Calculated properties

Formula & Space group & System & Functional & Remark & Result \\
\hline
amorphous form of In$_{2}$O$_{3}$ & - & O atom (bonded to 3 In; 2.67 Å from the defect) at interstitial H (charge -1; as H on metal; nearest metals In at 1.9 Å, In at 2.1 Å, In at 2.9 Å, In at 3.3 Å and In at 3.4 Å) & r²SCAN & such values missed their lab check; a learned potential made the glass; usually not the lowest form at this charge & quadrupole coupling C_Q of ¹⁷O 4.41 MHz; field-gradient asymmetry η 0.62 \\
loss of one H atom from adsorbed (CH$_{3}$)$_{3}$CNH$_{2}$ to the Mo(110) surface, leaving (CH$_{3}$)$_{3}$CNH* and H*, at a CH$_{2}$CHCH$_{2}$ precoverage of 2.7 per nm² & - & supercell area of 1.12 nm² & harmonic transition-state theory on optB88-vdW//rev-vdW-DF2 & the same calculation in rev-vdW-DF2 missed its lab check on clean surfaces' barriers; the barrier may be too high, as the path starts above the reactants' lowest state; may be too fast, as any rise to the separated fragments isn't counted & log10 of the forward rate constant in s⁻¹ (200 °C) 5.2; log10 of the forward rate constant in s⁻¹ (300 °C) 6.6; log10 of the forward rate constant in s⁻¹ (400 °C) 7.5 \\
hexagonal La$_{2}$O$_{3}$ & - & Ti$_{\mathrm{La}}$ defect, charge +2, spin 1/2, about Cs symmetry, nucleus: O with 4 La at 2.37 to 2.44 Å, 2.96 Å from the atom with the most spin, mean of 2 alike & r2SCAN on HSE06 geometries & in a test radical the isotropic part was over 25% off the all-electron value & isotropic ¹⁷O hyperfine coupling a -3.82 MHz; axial ¹⁷O hyperfine coupling b (A∥ = a + 2b) -5.00 MHz \\
amorphous InGaZnO$_{4}$ surface model (OH coverage = 6.9 nm⁻²) & - & band of the umbrella of CH3 bonded to C (mixed with the bend of CH bonded to two C and O; 2 modes per cell) at the reacting site after the step O-AlMe(OiPr)* + H2O → O-Al(OH)(OiPr)* + CH4 (earlier: AlMe2(OiPr) monomer binds at O-H and loses Me as CH4), 1.2 nm² surface cell & r2SCAN+rVV10 & one small patch, and a learned potential made the glass; the product may have lower forms & share of the named motion in the band 63 % \\
amorphous Si$_{3}$N$_{4}$ functionalized with NH$_{2}$ (4.3/nm²) and NH (4.3/nm²) & - & etch step (*N)2(*NH)SiF + HF(g) + HF(g) → (*N)(*NH)SiF2 + *NH + HF(g) (HF breaking the Si-N back bond (to *N), with a second HF as the proton's relay), Si center, neighbors before reaction F (1.61 Å), N (1.70 Å), N (1.78 Å) and N (1.82 Å), scission of the 1.78 Å bond, 1.16 nm² cell & transition-state theory on RPBE//r2SCAN+rVV10 & r2SCAN+rVV10 missed its lab check on barriers; a higher saddle may lie on the way; a proton is already shared or passed in the adsorbed state; its edge-sharing tetrahedra may be unusually reactive; one patch of a glass that a learned potential made; one site of one small amorphous model; the surface is metastable, as it has a lower form & log10 of the rate constant of crossing the barrier in s⁻¹ (from the adsorbed state, 25 °C) -15.3; log10 of the rate constant of crossing the barrier in s⁻¹ (from the adsorbed state, 250 °C) -3.2; log10 of the rate constant of crossing the barrier in s⁻¹ (from the adsorbed state, 600 °C) 3.2 \\
zinc blende BeO with Mg on 4.17% of the cation sites & - & stress-free, one quasi-random Be46Mg2O48 cell & r2SCAN+rVV10 & - & mean Bader charge of Be 1.75 e; mean Bader charge of Mg 1.72 e; mean Bader charge of O -1.75 e \\
α-cristobalite SiO2(101) with 4.9 single silanols per nm² & - & band of the bend of OH bonded to Si (mixed with the Si-O stretch of OH bonded to Si; motion of the slab's own bonds; the 3rd highest in wavenumber of 3 such; 2 modes per cell) at the reacting site before the step Hf-O-H* + HfCl4 → Hf-O-HfCl3* + HCl (earlier: HfCl4 binds at O-H and loses Cl as HCl, then H2O replaces the grafted group's Cl with OH, releasing HCl (three times)), 1.6 nm² cell & r2SCAN+rVV10 & not checked against measurements & infrared intensity (per cell, field normal to the surface) 54 km/mol \\
amorphous In-Ga-Zn-O (In:Ga:Zn = 1:3:6) & - & Ga atom (bonded to 4 O; 2.39 Å from the defect) at an O vacancy holding one H (charge +1; as H on metal; the missing O was bonded to 2 Ga and 2 Zn; nearest metals Zn at 1.8 Å, Ga at 1.9 Å, Ga at 2.4 Å, Zn at 2.4 Å and Ga at 3.5 Å) & LAK on r2SCAN geometries & such values missed their lab check; a learned potential made the glass; the sign means little, as η is near 1 & quadrupole coupling C_Q of ⁷¹Ga -25.6 MHz \\
B4 ZnO & - & Rh$_{\mathrm{Zn}}$ defect, charge +2, spin 1/2, about Cs symmetry, nucleus: O with 1 Rh at 1.93 Å and 3 Zn at 2.00 to 2.09 Å, 1.93 Å from the atom with the most spin, mean of 2 alike & PBEsol on HSE06 geometries & - & isotropic ¹⁷O hyperfine coupling a -27.8 MHz; axial ¹⁷O hyperfine coupling b (A∥ = a + 2b) -20.2 MHz; quadrupole coupling eQVzz/h of ¹⁷O 4.71 MHz; net spin on the atom (in its Voronoi cell) 0.123 electrons \\
elementary step *CHCHNH → *CHCHN + *H on the Ni/Si-terminated (010) facet of NiSi in the cell setting with b < a < c & - & - & RPBE//rev-vdW-DF2 & - & activation barrier from the adsorbed reactant 1.23 eV \\
amorphous In-Ga-Zn-O (In:Ga:Zn = 1:1:4) & - & O atom (bonded to 2 In, 1 Ga and 1 Zn; 3.10 Å from the defect) at an O vacancy (charge +2; the missing O was bonded to 2 In and 2 Zn; nearest metals Zn at 2.2 Å, Zn at 2.2 Å, Ga at 2.7 Å, In at 2.8 Å and In at 2.9 Å) & r²SCAN & such values missed their lab check; a learned potential made the glass & quadrupole coupling C_Q of ¹⁷O 2.18 MHz; field-gradient asymmetry η 0.30 \\
ordered Hf$_{0.5}$Zr$_{0.5}$O$_{2}$ & Pc, monoclinic & (V$_{\mathrm{Zr}}$–V$_{\mathrm{O}}$) defect complex, O site, 1 Hf + 2 Zr neighbours at a mean 2.11 Å, net moment 1 μB at charge +1 and 0 μB at charge 0, metastable form at charge +1 & HISS & such values missed their lab check & relaxation energy (charge +1, from the geometry of charge 0) 1.43 eV; Huang Rhys factor (charge +1, from the geometry of charge 0) 42; effective phonon energy (charge +1, along the +1/0 configuration coordinate) 30 meV; relaxation energy (charge 0, from the geometry of charge +1) 1.55 eV; Huang Rhys factor (charge 0, from the geometry of charge +1) 42; effective phonon energy (charge 0, along the +1/0 configuration coordinate) 33 meV \\
Co(CH$_{2}$CHCH$_{2}$)(CO)$_{3}$* → Co(CH$_{2}$CHCH$_{2}$)(CO)$_{2}$* + CO* over CoSi(100) terminated by Co and Si, CH$_{2}$CHCH$_{2}$ precoverage 2.6 nm⁻² & - & supercell area of 1.56 nm² & optB88-vdW//rev-vdW-DF2 & the same calculation in rev-vdW-DF2 missed its lab check on clean surfaces' barriers; the barrier may be too high, as the path starts above the reactants' lowest state; the clean surface's value is doubtful & energy of the transition state less that on the clean surface, both relative to the gas 1.01 eV \\
cubic RuAl & Pm-3m, cubic & randomly distributed substitutional Ni on Ru sites, concentration 24% on the ruthenium sublattice, 11.8 per 100 sites overall & PBEsol & - & root-mean-square displacement of the atoms from their lattice sites 0.04 Å; largest principal strain against the perfect crystal at equal volume (in any cell, uncertain by up to 2 points) 0.3 % \\
cubic AlN & F-43m, cubic & pure shear stress on the (111) plane in the [11-2] direction & r²SCAN & - & true shear stress (at 1.4% shear strain) 1.26 GPa; true shear stress (at 3.5% shear strain) 2.96 GPa; true shear stress (at 7% shear strain) 5.34 GPa; true shear stress (at 10.5% shear strain) 7.20 GPa; true shear stress (at 14% shear strain) 8.61 GPa; true shear stress (at 17.5% shear strain) 9.70 GPa \\
tetragonal CuAl$_{2}$ & I4/mcm, tetragonal & substrate-free layer, 1.1 nm thick, parallel to the (100) plane, 11 atomic planes, both surfaces truncated at the Al plane 1.09 Å above the next Al plane, ordered array of 3.5 Cl adatoms per nm² on the upper surface, current in the [001] direction at 300 K & r²SCAN & not checked against measurements; partly reconstructed from the ideal cut & ballistic conductance per width (Fermi level shifted by -0.2 eV) 12.2 G₀/nm; ballistic conductance per width (Fermi level shifted by -0.1 eV) 12.3 G₀/nm; ballistic conductance per width (Fermi level shifted by +0.1 eV) 10.7 G₀/nm; ballistic conductance per width (Fermi level shifted by +0.2 eV) 10.3 G₀/nm \\